First-principles data

We ran DFT-PBEsol on Hf3Ti2N5(110) [I4/mmm, no. 139] (8.8 Å thick film) and found that its workfunction is 2.3 eV.
We ran DFT-r2SCAN on the (100) surface of FrAlPo2 [C2/c] (11.2 Å film) and found that its valence band maximum below the vacuum level is 4.3 eV.
We ran optB88-vdW on WC-type tantalum mononitride(11-20) (8.8 Å thick film) (remark: doubtful: it includes the strain energy of another functional's geometry) and found that its E_surf is 3.5 J/m^2.
We ran DFT-PBEsol on CaRh2GaGe [P4/nmm, no. 129] and found that its heat of formation is -0.8 eV/atom.